Simulation summary

As measured, AlAs (F-43m) has an ionisation energy of 6 eV.
Q: What does GGA-PBEsol give for the (110) surface plane of zinc blende AlAs (18.1 Å thick layer)?
A: The ionization potential is 5.3 eV.

Task: estimate the r²SCAN result for the (100) surface plane of ZrO2 in #137 (3.6 Å thick layer).
Answer: ionization potential 6.6 eV

Task: estimate the rSCAN result for a (001) film of Sc2SnO5 (thickness t ≈ 10 Å (ordered-cell indices)).
Answer: ionization potential 5.7 eV

As measured, SnS2 (P-3m1) has an ionisation energy of 6.54 eV.
Task: estimate the MS2 result for the (110) surface plane of SnS2 in #122 (9.7 Å thick layer).
Answer: ionization potential 6.7 eV

When HgSe (F-43m) is measured, the ionisation energy is 5.8 eV (photoelectric threshold).
Task: estimate the PBEsol+D3 result for the (110) surface plane of zinc blende HgSe in #216 (10.9 Å thick layer).
Answer: ionization potential 5.2 eV

Q: What does HSE06 give for a (111) film of SrH2 (thickness ≈ 10 Å)?
A: The ionization potential is 4.8 eV.

Task: estimate the r²SCAN result for the (110) surface plane of θ-Al2O3 in #12 (8.6 Å thick layer).
Answer: ionization potential 6.7 eV

When SiO2 (amorphous) is measured, the ionisation energy is 9.4 eV.
Q: What does LDA give for the (100) surface plane of rutile-type SiO2 (6.3 Å thick layer)?
A: The ionization potential is 8.9 eV.

Q: What does GGA-PBEsol give for the (100) surface plane of orthorhombic MgSiN2 in #33 (7.9 Å thick layer)?
A: The ionization potential is 4.9 eV.

Q: What does GGA-PBE give for the (010) surface plane of lautite (CuAsS) (3.8 Å thick layer)?
A: The ionization potential is 4.9 eV.

Task: estimate the PBE+D3(BJ) result for a sheet of GeSSe in #156 (number of layers: 1) (remark: doubtful).
Answer: ionization potential 5.6 eV

Q: What does PW91 give for a sheet of ordered GaTe0.5Se0.5 in #160 (number of layers: 1) (remark: doubtful)?
A: The ionization potential is 5.5 eV.

Task: estimate the HSE03 result for a sheet of As2Te3.
Answer: ionization potential 5.0 eV

Q: What does GGA-PBEsol give for a sheet of Si3H?
A: The ionization potential is 4.8 eV.

Q: What does RPBE give for a sheet of Mo2S3Se (remark: doubtful)?
A: The ionization potential is 5.9 eV.

Task: estimate the GGA-PBEsol result for the (11-20) surface plane of ScAlO3 in #161 (7.7 Å thick layer).
Answer: ionization potential 6.6 eV